Calculated properties

triclinic C$_7$H$_9$N$_2$NaO$_6$ (space group P-1)
functional: r²SCAN+rVV10
m*$_{DOS}$,h: 8.1 m_0
300 K effective density of valence-band states N$_V$: 5.8e+20 cm⁻³
energy offset between the first and second valence bands: 0.62 eV